{"compound": "amorphous SiO2 with a surface OH density of 4.1 nm⁻²", "system": "band of the O-H stretch of hydrogen-bonded OH bonded to Si (the highest in wavenumber of 3 such; one mode per cell) at the reacting site after the step O-H* + SiMe3(NMe2) → O-SiMe2(NMe2)* + CH4, A_cell = 1.5 nm²", "method": "rev-vdW-DF2", "remark": "not checked against measurements; one small patch, and a learned potential made the glass; the product may have lower forms", "infrared band strength per cell for out-of-plane polarisation [km/mol]": 12}
{"compound": "gaseous ZrCpF", "system": "name: (cyclopentadienyl)fluorozirconium", "method": "CCSD(T)//ωB97X-D3(BJ)", "remark": "not checked against measurements; a ground state's spin is unsure", "EA_adiab [eV]": 0.57, "VDE of the anion [eV]": 0.60}
{"compound": "Zr(NMe2)4 adsorbed on bare anatase TiO2(101)", "system": "coverage 0.52 per nm², intact", "method": "RPBE-D3//r²SCAN+rVV10", "remark": "not checked against measurements; partly dissociated, with a bond stretched by over 18%", "binding energy to the surface (negative if bound) [eV]": -2.94}
{"compound": "otherwise hydrogen-covered Si0.5Ge0.5(001)-(2×1) surface", "system": "reaction Ge2H6(g) → GeH3* + GeH3* (dissociative adsorption) at the two atoms of one dimer (bare Si and bare Si), lateral cell area of 2.46 nm²", "method": "transition-state theory on HSE06-D3(BJ)//r²SCAN+rVV10", "remark": "r2SCAN+rVV10 missed its lab check on barriers; a lower path may exist; one random arrangement of the alloy", "decadic logarithm of the rate per available site in 1/s, from the gas phase over the barrier, at 1 Torr and 400 °C": 1.9, "decadic logarithm of the rate per available site in 1/s, from the gas phase over the barrier, at 1 Torr and 600 °C": 1.9, "decadic logarithm of the rate per available site in 1/s, from the gas phase over the barrier, at 1 Torr and 800 °C": 1.9, "decadic logarithm of the rate per available site in 1/s, from the gas phase over the barrier, at 1 Torr and 1000 °C": 1.9, "log10[k(400 °C)/s⁻¹], starting from the adsorbed state": 8.0, "log10[k(600 °C)/s⁻¹], starting from the adsorbed state": 9.0}
{"compound": "amorphous In-Ga mixed oxide with a molar In-to-Ga ratio of 1:2", "system": "O atom (bonded to 2 In and 1 Ga at 1.85 to 2.09 Å), pristine, quenched model 2", "method": "LAK on r²SCAN geometries", "remark": "such values missed their lab check; a learned potential made the glass", "electric quadrupole coupling constant C_Q of the O-17 nucleus [MHz]": 5.93}
{"compound": "amorphous In-Ga-Zn-O (In:Ga:Zn = 1:3:2)", "system": "Zn atom (bonded to 4 O; 3.96 Å from the defect) at interstitial H (charge -1; as H on metal; nearest metals Ga at 1.6 Å, Zn at 1.8 Å, Ga at 3.0 Å, Ga at 3.3 Å and Zn at 3.4 Å)", "method": "LAK on r²SCAN geometries", "remark": "such values missed their lab check; a learned potential made the glass; usually not the lowest form at this charge", "⁶⁷Zn quadrupole coupling C_Q (eQV_zz/h) [MHz]": 52.4}
{"compound": "wurtzite GaN with 16.7% Sr and 16.7% Ge on the cation sublattice", "system": "zero external stress, random alloy modelled by one Ga32Sr8Ge8N48 SQS", "method": "DFT (LDA)", "remark": "not checked against measurements; linear only in small fields", "basal-plane static dielectric constant at fixed strain": 11.94, "κ_33 (static, fixed strain)": 13.83}
{"compound": "β-Ga2O3", "space_group": "C2/m", "system": "interstitial Pt, in the growth that favours it most, with chemical potentials relative to the elements of 0 eV for Pt", "method": "r²SCAN with HSE06 band edges", "remark": "a lower state may be missing; the defect may not keep this charge in a larger cell; an unsure finite-size correction; not checked against measurements", "E_form at the VBM (q = +6) [eV]": -2.57}
{"compound": "cubic platinum dialuminide (PtAl2)", "space_group": "#225", "system": "O_i diffusion, P_O2 = 1 bar, hypothetical dilute solution with compound formation suppressed", "method": "r²SCAN + harmonic transition-state theory", "remark": "not checked against measurements; a lower, broken-up form of the interstitial isn't counted; beyond the dilute limit, so only a formal value", "log₁₀[Φ/(atoms m⁻¹ s⁻¹)] at 100 °C": 37.6, "log₁₀[Φ/(atoms m⁻¹ s⁻¹)] at 400 °C": 28.8, "log₁₀[Φ/(atoms m⁻¹ s⁻¹)] at 800 °C": 24.9}
{"compound": "gaseous InBr3(SMe2)", "system": "name: tribromo(dimethyl sulfide)indium", "method": "ωB97X-D3(BJ)", "shortest center-to-ligand In-Br distance [angstrom]": 2.450, "maximum centre-to-ligand In–Br distance [angstrom]": 2.466, "In–S distance [angstrom]": 2.574, "smallest angle between two In–Br bonds at the same In atom [degrees]": 115, "largest bromine–indium–bromine bond angle [degrees]": 121, "smallest Br–In–S bond angle [degrees]": 99}
{"compound": "cubic iridium (Ir)", "space_group": "#225", "system": "under uniaxial tension along [100], all other stress components relaxed", "method": "RPBE", "remark": "past the first instability in r2SCAN", "true stress σ at a tensile strain of 12.5% [GPa]": 39.2, "true stress σ at a tensile strain of 15% [GPa]": 42.1, "true stress σ at a tensile strain of 17.5% [GPa]": 43.9, "true stress σ at a tensile strain of 20% [GPa]": 44.9, "true stress σ at a tensile strain of 22.5% [GPa]": 45.2, "true stress σ at a tensile strain of 25% [GPa]": 45.2}
{"compound": "Pca2₁ Hf0.5Zr0.5O2 with 6.25% Ga on cation sites, compensated by vacancies on 1.56% of O sites", "system": "on a (111) polar-phase template at 0% epitaxial strain, in its own energetically favored orientation, one Hf15Zr15Ga2O63 quasirandom configuration", "method": "r²SCAN+rVV10", "cell volume normalised by the number of cation sites [Å3]": 33.32, "mean in-plane stress (tensile positive) [GPa]": -0.2}
{"compound": "dissociative attachment process e + TiFCl2 → Cl + TiFCl⁻ in the gas phase", "method": "CCSD(T)//ωB97X-D3(BJ)", "remark": "not checked against measurements; a ground state's spin is unsure", "E_th (thermochemical, 0 K) [eV]": 3.55}
{"compound": "Be + Y system (two neutral atoms in free space)", "system": "lab energies for Be on stationary Y, classical scattering off the repulsive wall of the lowest electronic state found", "method": "scalar-relativistic r²SCAN", "remark": "not checked against measurements", "S_n at 110 eV [eV Å²]": 43.3, "S_n at 330 eV [eV Å²]": 67.2, "S_n at 1101 eV [eV Å²]": 96.1, "S_n at 3304 eV [eV Å²]": 112}
{"compound": "reaction cyclo[C(CCH2)CCHCHCH]* → cyclo[C(C)CCHCHCH]* + CH2* on Ni/Si-terminated NiSi(111)", "method": "harmonic transition-state theory on rev-vdW-DF2", "remark": "this method missed its lab check on barriers; the barrier may be too low, as DFT didn't follow the whole path", "log10 of the forward rate coefficient in s⁻¹ at 200 °C": -2.3, "log10 of the forward rate coefficient in s⁻¹ at 300 °C": 0.5, "log10 of the forward rate coefficient in s⁻¹ at 400 °C": 2.5}
{"compound": "F-exchanged Si(111):H (one H per top Si atom) with 5.2 H per nm² converted to F", "system": "reaction H(surface) + HF(g) → F(surface) + H2(g), A = 1.15 nm² per surface cell", "method": "r²SCAN+rVV10", "remark": "this method missed its lab check on metals", "mean reaction energy between zero coverage and this coverage [eV]": -1.00, "ΔE_r averaged over the coverage interval starting at 2.6 nm⁻² and ending at this coverage [eV]": -0.98}
{"compound": "[Zn(H2O)6]²⁺(aq)", "system": "singlet state, octahedral geometry", "method": "B3LYP-D4/C-PCM with no outer waters", "maximum harmonic vibrational wavenumber [cm^-1]": 3827}
{"compound": "amorphous In-Ga mixed oxide with a molar In-to-Ga ratio of 1:5", "system": "In atom (neighbours O at 2.08, 2.09, 2.13, 2.18 and 2.20 Å; nearest metal Ga at 2.88 Å; 2.38 Å from the defect) at an O vacancy (charge +2; the missing O was bonded to 1 In and 2 Ga; nearest metals Ga at 2.0 Å, In at 2.4 Å, Ga at 2.5 Å, Ga at 3.4 Å and Ga at 3.7 Å)", "method": "HSE06 on r²SCAN geometries", "remark": "such values missed their lab check, which had only other elements; a learned potential made the glass; the structure isn't a minimum in HSE06; includes a lasting rearrangement of the glass", "¹¹⁵In C_Q [MHz]": 378, "EFG asymmetry parameter η": 0.51}
{"compound": "homogeneous gas reaction MoO2Br2 + NH3 → MoO(NH2)(OH)Br2 (addition route)", "method": "transition-state theory with Eckart tunneling on ωB97M-V//ωB97X-D3(BJ)", "remark": "not checked against measurements; may be far slower at low pressure", "base-10 logarithm of the high-pressure-limit probability of reaction per collision at 100 °C": -18.4, "base-10 logarithm of the high-pressure-limit probability of reaction per collision at 200 °C": -15.6, "base-10 logarithm of the high-pressure-limit probability of reaction per collision at 300 °C": -13.6, "base-10 logarithm of the high-pressure-limit probability of reaction per collision at 400 °C": -12.2}
{"compound": "clean (110) surface of NiAl", "system": "reaction Hf(NMe2)4 → Hf(NMe2)3* + NMe2* (Hf(NMe2)4 = tetrakis(dimethylamido)hafnium) at a full inhibitor layer of aniline (bound by aniline → C6H6N* + ½ H2; 4.3 per nm²), less one molecule per cell,, slab cell with a surface area of 0.92 nm²", "method": "optB88-vdW//r²SCAN+rVV10", "remark": "not checked against measurements; a structure isn't fully relaxed; a surface atom is drawn up, over an unknown barrier; crowded by its periodic images; from a constrained structure, not a true saddle", "activation barrier from the adsorbed state [eV]": 2.62}
{"compound": "Ru adatoms on Ru(0001)", "system": "lateral cell area: 1.02 nm²", "method": "rev-vdW-DF2", "φ (coverage 1.0 nm⁻²) [eV]": 4.90, "average QTAIM (Bader) charge per adsorbate at 1.0 nm⁻² [e]": -0.05, "φ (coverage 15.7 nm⁻²) [eV]": 5.22, "average QTAIM (Bader) charge per adsorbate at 15.7 nm⁻² [e]": -0.05}
{"compound": "Pca2₁ HfO2 with 6.25% In on cation sites, compensated by vacancies on 1.56% of O sites", "system": "unstressed, one Hf30In2O63 special quasi-random structure, single-domain, long axis labelled 1, positive 3 along the polarization relative to the fluorite parent phase", "method": "DFT-r2SCAN", "remark": "not checked against measurements", "elastic stiffness constant C11 [GPa]": 371, "elastic stiffness constant C22 [GPa]": 403, "elastic stiffness constant C33 [GPa]": 406, "elastic stiffness constant C23 [GPa]": 134, "elastic stiffness constant C13 [GPa]": 112, "elastic stiffness constant C12 [GPa]": 146}
{"compound": "gaseous CaF", "system": "name: calcium monofluoride", "method": "ωB97M-V//ωB97X-D3(BJ)", "remark": "not checked against measurements", "vertical ionization energy [eV]": 5.78, "IP_ad [eV]": 5.73, "VEA [eV]": 0.96, "EA_adiab [eV]": 0.99, "VDE of the anion [eV]": 1.01}
{"compound": "SiF4 adsorption complex on clean Mo(110)", "system": "intact molecule, surface coverage 0.89 nm^-2", "method": "r²SCAN+rVV10", "remark": "this method missed its lab check; at best metastable, as a reacted form is lower in r2SCAN+rVV10", "binding energy to the surface (negative if bound) [eV]": -0.59}